low-density amorphous InGaZnO4 (5.53 g/cm³), Zn atom (bonded to 5 O at 1.94 to 2.23 Å), pristine structure from quench run 2 by r2SCAN meta-GGA (remark: such values missed their lab check; a learned potential made the glass) -> C_Q(⁶⁷Zn) 16.1 MHz, asymmetry parameter η of the electric field gradient tensor 0.85